| Compound | System | Theory | Remark | Hf 4f7/2 BE (vs. E<sub>vac</sub> of the adsorbate-free surface, one-point calibration to experiment) [eV] |
|---|---|---|---|---|
| bare monoclinic HfO2(001) | surface Hf atom (bonded to 6 O, and to F of the adsorbate; 1.1 Å below the adsorbate-free surface's top heavy atom) beside reacted BF3 (split into BF2 (on Hf and O) and F (on Hf)), coverage 0.95 per nm² | HSE06 ΔSCF on r2SCAN+rVV10 geometries | its lab check passed, but had no case like this; the surface is metastable, as it has a lower form; its calibration, in a metal, may not carry over; other products may be lower; less sure for a transition metal in a compound | 22.12 |